| Formula | Symmetry | Theory | Absorption cross section per unit volume of a small sphere in water from 400 to 700 nm [μm²/μm³] | Absorption cross section per unit volume of a small sphere in water from 700 to 1350 nm [μm²/μm³] |
|---|---|---|---|---|
| Hf3TaZn2 | P4/mmm | DFT (r2SCAN) | 13 | 5.4 |
| Y$_6$RuS$_4$ | Cmcm | DFT (r2SCAN) | 29 | 8.9 |
| Pd$_4$Al$_3$ | R-3 | DFT (r2SCAN) | 36 | 3.2 |
| V$_{12}$Pt$_3$Si | Pmmm | DFT (r2SCAN) | 10 | 2.7 |